| Compound | System | Functional | Remark | Result |
|---|---|---|---|---|
| bare W(110) surface | reaction HfCl4 → HfCl3* + Cl* at a full inhibitor layer of (dimethylamino)dimethyl(3,3,3-trifluoropropyl)silane (bound by SiMe2(C2H4CF3)(NMe2) → SiC6H13NF3* + CH3*; 1.3 per nm²), 1.48 nm² of surface per supercell | r²SCAN+rVV10 | the inhibitors move aside, over an unknown barrier | reacting Hf-Cl distance at the transition state 2.79 Å; reacting Cl-W distance at the transition state 2.76 Å |
| bare Cu(111) surface | reaction HfCl4 → HfCl3* + Cl* at a full inhibitor layer of phenylphosphonic acid (bound by PhPO3H2 → PC6H6O3* + ½ H2; 4.7 per nm²), less one molecule per cell,, 1.48 nm² of surface per supercell | r²SCAN+rVV10 | the inhibitors move aside, over an unknown barrier | reacting Hf-Cl distance at the transition state 3.25 Å; reacting Cl-Cu distance at the transition state 2.45 Å |